Calculated properties

InGa2N3 [P3m1, trigonal], neutral Ga monovacancy (site 1 of 4), calculated in a cell of 36 atoms
functional: DFT-PBE
maximum atom-resolved spin moment: 0.479 μ_B

WAsBr [Pm, monoclinic], sheet, 2-layer stack
functional: PBE+D3(BJ)
nearest-neighbor distance averaged over all atoms: 2.595 Å
separation of the outermost nuclei along the surface normal: 10.20 Å
average layer-to-layer distance: 6.267 Å